Computed values

With B2GP-PLYP-D3(BJ)//ωB97X-D3(BJ), we obtain for the gas-phase electron-impact dissociative ionization e + WCl5(OH2) → WCl5⁺ + H2O + 2e (remark: not checked against measurements) a thermochemical onset at 0 K of 9.02 eV. Calculations on 3C-SiC (space group F-43m) with 0.926% of the Si atoms replaced by Sn (4.5×10²⁰ cm⁻³) (neutral dopants arranged periodically, fixed undoped r2SCAN cell, without spin-orbit interaction) with LAK on r2SCAN geometries (remark: the same calculation in HSE06 missed its lab check) yield a calculated dopant-induced band-gap change ΔE_g between host-derived band edges of -0.006 eV. Calculations on BH2OC(CH3)(CHC(CH3)(O))* on Ir(211) with RPBE//rev-vdW-DF2 (remark: the same calculation in rev-vdW-DF2 missed its lab check; a bond is so stretched that an adsorbate may be little more than its pieces; some starts fell apart, so it may be short-lived) yield an adsorption energy, with more negative values meaning stronger binding of -1.13 eV and a reaction energy of formation from gaseous BH3, H2O, CH4 and H2 of 3.51 eV. Calculations on the band of the symmetric C-H stretch of CH3 bonded to O (2 modes per cell) at the reacting site after the step O-H* + SiPh(OMe)3 → O-SiPh(OMe)2* + MeOH on amorphous SiO2 with 4.1 OH per nm² (1.5 nm² cell) with r2SCAN+rVV10 (remark: one small patch, and a learned potential made the glass; the product may have lower forms) yield a mean length of the bonds involved in the stretch of 1.094 Å and a Cartesian force constant of the bonded pair projected onto the bond axis of 29.7 eV/Å². With DFT-r2SCAN, we obtain for the 11 O atoms (those within 4 Å of the defect) at an O vacancy (charge +2; the missing O was bonded to 3 Ga; nearest metals Ga at 2.5 Å, Ga at 2.7 Å, Ga at 3.3 Å, Zn at 3.3 Å and Zn at 3.4 Å) in amorphous In-Ga-Zn oxide (In:Ga:Zn = 1:2:1) (remark: not checked against measurements; a learned potential made the glass; includes a lasting rearrangement of the glass; without the cell's charged background, about 0.2 eV higher per unit of positive charge) an initial-state contribution to the mean oxygen 1s binding-energy shift from the same atoms in the absence of the defect of 0.18 eV. Calculations on a C atom (in CH3; bonded to 3 H, and to 3 Ru of the surface) of reacted ZnMe2 (split into CH3Zn (on Ru) and CH3 (on Ru)) on clean Ru(0001) (adsorbate coverage of 0.99 per nm²) with PBEsol ΔSCF on r2SCAN+rVV10 geometries (remark: its lab check passed, but had no case like this; other products may be lower) yield a binding energy of the C 1s photoemission line (zero at the Fermi level, calibrated using one measured line) of 284.21 eV. Calculations on polar orthorhombic (Pca21) Hf0.5Zr0.5O2 with Ce on 6.25% of the cation sites (Hf15Zr15Ce2O64 SQS supercell, one configuration, matched to the polar phase's (111) plane at +1% biaxial strain, own lowest-energy orientation) with DFT-r2SCAN (remark: not checked against measurements) yield an energy relative to the polar orthorhombic Pca2_1 film of 0.0 meV per formula unit. With DD-PBE0 on HSE06 geometries, we obtain for the Au-H pair (Au(Si)–H(i)) in diamond cubic Si (q = +1, S = 1/2, approximately C1 symmetry) a total spin population on the Au atoms of 0.14 electrons, a total spin population on the H atoms of 0.03 electrons and a total spin population on the Si atoms of 0.84 electrons. With r2SCAN+rVV10, we obtain for perovskite (CaTiO3)_8 containing 6 substitutional Zr at Ti positions (one SQS supercell relaxed to zero stress, P21 symmetry) (remark: not checked against measurements) a fraction of O character at the top of the valence band of 0.96, a Ti-projected weight of the conduction band edge of 0.76, a Zr-projected weight of the conduction band edge of 0.13 and an O-projected weight of the conduction band edge of 0.09. With r2SCAN-D4//PBE0-D3(BJ), we obtain for the gas-phase reaction MgCp(tBu) → MgCp + tBu (remark: not checked against measurements) a ΔH_diss(298 K) of the bond of 172.1 kJ/mol. Calculations on the reaction Ru(tmm)(CO)3 → Ru(tmm)(CO)2* + CO* (Ru(tmm)(CO)3 = tricarbonyl(trimethylenemethane)ruthenium) at a full inhibitor layer of acetic acid (bound by AcOH → C2H3O* + O* + ½ H2; 3.9 per nm²), less one molecule per cell, on bare Mo(110) (1.54 nm² cell) with rev-vdW-DF2//r2SCAN+rVV10 (remark: not checked against measurements; from a constrained structure, not a true saddle; the inhibitors move aside, over an unknown barrier; the top may be a constrained point on the way into the layer) yield an apparent activation energy relative to the separated reactants of 1.01 eV and a ΔE_TS = E_TS(with inhibitor) − E_TS(without inhibitor), best site on each surface of 5.76 eV. With r2SCAN-D4/SMD//B3LYP-D4, we obtain for the aqueous cleavage of the Si-N bond of Si(NH2)2F-NHSiH3 (a cluster model of silicon nitride) by OH⁻ (1 further explicit water, etchant at 1 mol/L, associative path) (remark: this method missed its lab check; with so few waters the separated reactants lie too high, so the etchant seems too reactive) a Gibbs energy change ΔG for forming the prereaction complex from the separated reactants at 25 °C of 13.6 kJ/mol, a relative Gibbs energy of TS1 (Si-O formation, 25 °C, separated reactants taken as zero) of 36.5 kJ/mol, a ΔG of the first intermediate (adduct) vs. separated reactants at 25 °C of -25.4 kJ/mol, a Gibbs free energy of the second intermediate (adduct) relative to the separated reactants at 25 °C of 12.2 kJ/mol and a free energy of the product complex with respect to the isolated reactants at 25 °C of -43.3 kJ/mol. With r2SCAN on HSE06 geometries, we obtain for the vacancy-H pair (Vac(B)–H(i)) in h-BN (at the measured lattice, charge 0, spin 1, about C2v symmetry, nucleus: N with 3 B at 1.44 to 1.45 Å, 2.36 Å from the atom with the most spin, mean of 2 alike, the lower in isotropic coupling's size of 2 such) (remark: in a test radical the isotropic part was over 25% off the all-electron value) an a_iso(¹⁴N) of 7.24 MHz and a ¹⁴N anisotropic hyperfine constant b (A∥ = a + 2b) of 1.65 MHz. Calculations on the elementary step Mo(CO)3* + * → Mo(CO)2* + CO* on Si-terminated Mo3Si(110) with rev-vdW-DF2 (remark: this method missed its lab check; an earlier saddle may be higher) yield a transition-state energy relative to the adsorbed reactant of 0.51 eV. With r2SCAN+rVV10//rev-vdW-DF2, we obtain for Al(C2H5)3 surface species on an Al3Ta(110) slab with aluminum termination (remark: the same calculation in rev-vdW-DF2 missed its lab check; some starts fell apart, so it may be short-lived) an adsorption energy, with more negative values meaning stronger binding of -1.61 eV and a formation energy E_f with respect to solid aluminum and gaseous CH4 and H2 of 3.27 eV. With r2SCAN+rVV10, we obtain for MoCl5 adsorbed on a full inhibitor layer of benzaldehyde (bound by benzaldehyde → C7H5O* + ½ H2; 2.0 per nm²), less one molecule per cell, on bare W(110) (1.48 nm² cell) a nearest-neighbour distance from the molecule's Cl to surface W of 2.43 Å, a nearest-neighbour distance from the molecule's Mo to surface W of 2.68 Å, a z(Mo, precursor) − z(top heavy atom, undisturbed layer) of -0.2 Å and a Bader net charge of the adsorbate of -1.77 e. With HSE06 + Boltzmann transport with a constant mean free path, we obtain for cubic Laves phase Al2La [Fd-3m] (r2SCAN structure) (remark: not checked against measurements) a transverse orbital magnetoresistance Δρ/ρ at Bλ = 100 T nm (averaged over three axes) of 1.8 %, a transverse orbital magnetoresistance Δρ/ρ at Bλ = 1000 T nm (averaged over three axes) of 43 %, a longitudinal orbital magnetoresistance Δρ/ρ at Bℓ = 100 T nm, averaged over three axes of 0.65 % and a longitudinal orbital magnetoresistance Δρ/ρ at Bℓ = 1000 T nm, averaged over three axes of 13 %. With rev-vdW-DF2, we obtain for the transition state for O penetration into the Si-terminated NiSi2(111) surface (O areal density 2.0 nm⁻², path endpoints: lowest-energy sites on the surface and up to 2.58 Å below it) a z(O) − z(top atoms of clean surface) of -1.49 Å, a nearest O–Si separation of 1.71 Å, a nearest O–Ni separation of 2.01 Å and a QTAIM charge of O of -1.60 e. Calculations on a free-standing (-101) film of 8 cation layers cut from monoclinic (P21/c) ZrO2 (at -3% biaxial strain, bare) with r2SCAN+rVV10 (remark: not checked against measurements) yield a bulk stress σ_xx at the same strain (x along the 5.08 Å in-plane cell edge, tension positive) of -7.37 GPa, a normal stress in the film plane at 90° to the 5.08 Å cell edge for bulk material under identical strain (compression negative) of -10.80 GPa, an absolute off-diagonal in-plane stress σ_xy of the equally strained bulk crystal (x ∥ 5.08 Å lattice vector) of 0.05 GPa, a surface stress σ_s parallel to the 5.08 Å side of the cell (+ tensile, − compressive) of 0.93 N/m, an in-plane surface stress normal to the 5.08 Å lattice vector (positive = tensile) of 5.66 N/m and a magnitude of the surface shear stress along the 5.08 Å cell edge of 0.01 N/m. With HSE06 on r2SCAN geometries (VASP), we obtain for substitutional S on the C site at the (111) intrinsic stacking fault in cubic CSi [F-43m] (net charge 0 e) (remark: not checked against measurements; the charge may not stay on the guest) an E_seg at the site nearest the fault plane, negative for binding of 0.865 eV and an E_seg at the most stable site near the fault, negative for binding of 0.205 eV. Calculations on the gas-phase dissociative ionization e⁻ + BCl(NMe2) → BCl⁺ + NMe2 + 2 e⁻ with CCSD(T)//ωB97X-D3(BJ) (remark: not checked against measurements) yield a thermochemical onset at 0 K of 13.56 eV. With DFT-r2SCAN, we obtain for Mn substitution for Al at the coincidence-lattice interface between Al3Sc(111) and O-terminated α-quartz SiO2(0001) (A = 0.87 nm² per solute, coincidence lattice of 3:4 surface meshes, azimuthal rotation 30°, SiO2 strained by 1.7% and 1.7%) (remark: this method missed its lab check; an idealized interface, with no sites tried inside the SiO2; the partner has distorted; a lower structure may exist; the conductor would break within itself first; the fracture surfaces are metastable; the bare oxygen-rich face may have a lower form) a Rice-Wang change in cleavage work per impurity atom (negative when embrittling), impurity left on the Al3Sc side of the cleaved interface of 0.17 eV and a ΔW_sep (solute on the Al3Sc fracture surface) of 0.03 J/m^2. With DFT-r2SCAN, we obtain for a Si dangling bond back-bonded to two Si atoms and one O atom near the interface of the HfO2/nitrided SiO2/Si(001) stack (depth 0.4 Å in the Si, lower (001) face against SiO2, interface 4) (remark: one site in one model; the same calculation in HSE06 failed its lab check) an effective Hubbard correlation energy U of the defect at charge 0 of 0.88 eV. Calculations on a Mo atom (bonded to O and 4 Cl, and to Ni of the surface) of intact adsorbed MoOCl4 on bare NiAl(110) (coverage 1.08 per nm²) with RPBE ΔSCF on r2SCAN+rVV10 geometries (remark: not checked against measurements; may be in another magnetic state; at best metastable, as a reacted form is lower; less sure for a transition metal in a compound) yield a ΔE_B(Mo 3d5/2) with Φ of the adsorbate-free surface added, referenced to the Mo site bonded to O and 4 Cl in gaseous MoOCl4 of -6.05 eV.